Formula, Symmetry, Case, Theory, Lattice constant a [Å], Lattice constant c [Å], Mean distance from the doped site to its 8 nearest neighbours [Å], Change in volume per atom [%]
trigonal Ir1 Sn1, "P3̄m1, No. 164", "lead on the iridium site (PbIr), substitution level 1/18", r2SCAN meta-GGA, 4.049, 5.597, 2.914, 2.338